Calculated properties

Calculations on monoclinic Mo2Pt4Ni3 in C2/m with PBEsol+DMFT yield a max. long-lived d moment (PM state) of 0.128 Bohr magnetons, an instantaneous d-shell moment (maximum over sites) of 1.802 Bohr magnetons and a quasiparticle mass renormalisation of 1.269.
Calculations on infinite-layer CaCuO2 with PBEsol+DMFT yield a max. long-lived d moment (PM state) of 0.216 Bohr magnetons and an instantaneous d-shell moment (maximum over sites) of 0.787 Bohr magnetons.
Calculations on Ni5Cu6 in C2/m with PBEsol+DMFT yield a max. long-lived d moment (PM state) of 0.250 Bohr magnetons, an instantaneous d-shell moment (maximum over sites) of 0.997 Bohr magnetons and a quasiparticle mass renormalisation of 1.893.
With PBEsol+DMFT, we obtain for Au_V in orthorhombic MgVO3 in Cmcm (16.7% Au doping) a max. long-lived d moment (PM state) of 1.015 Bohr magnetons and an instantaneous d-shell moment (maximum over sites) of 1.625 Bohr magnetons.
Calculations on a (11-20)-oriented rhombohedral MnHgTe2 surface in R-3m (7.6 Å thick) with PBEsol+DMFT yield a max. long-lived d moment (PM state) of 3.683 Bohr magnetons and an instantaneous d-shell moment (maximum over sites) of 3.816 Bohr magnetons.
Calculations on Ti4CrN5 in R-3m with PBEsol+DMFT yield a max. long-lived d moment (PM state) of 2.247 Bohr magnetons and an instantaneous d-shell moment (maximum over sites) of 2.648 Bohr magnetons.
Calculations on Ta substituting for Nb (site 2 of 2) in HfNb2Si2C5 in Cm (1 in 6) with PBEsol+DMFT yield a max. long-lived d moment (PM state) of 0.108 Bohr magnetons and an instantaneous d-shell moment (maximum over sites) of 1.619 Bohr magnetons.
Calculations on W_Ni in L12 Ni3Sn (substituted fraction x = 1/24) with PBEsol+DMFT yield a max. long-lived d moment (PM state) of 0.119 Bohr magnetons and an instantaneous d-shell moment (maximum over sites) of 1.004 Bohr magnetons.
With PBEsol+DMFT, we obtain for triclinic Ni4CuAg in P-1 a max. long-lived d moment (PM state) of 0.343 Bohr magnetons, an instantaneous d-shell moment (maximum over sites) of 1.016 Bohr magnetons and a quasiparticle mass renormalisation of 2.452.
With PBEsol+DMFT, we obtain for Co_Mn (site 2 of 3) in rhombohedral VMn3Se6 in R3 (substituted fraction x = 1/9) (remark: not the ground state) a max. long-lived d moment (PM state) of 3.251 Bohr magnetons and an instantaneous d-shell moment (maximum over sites) of 3.495 Bohr magnetons.
With PBEsol+DMFT, we obtain for the (001) surface of rock-salt CrN in Fm-3m (18.2 Å film) (remark: not the ground state) a max. long-lived d moment (PM state) of 2.822 Bohr magnetons and an instantaneous d-shell moment (maximum over sites) of 3.049 Bohr magnetons.
Calculations on monoclinic AlNbO4 with PBEsol+DMFT yield a max. long-lived d moment (PM state) of 0.011 Bohr magnetons and an instantaneous d-shell moment (maximum over sites) of 1.373 Bohr magnetons.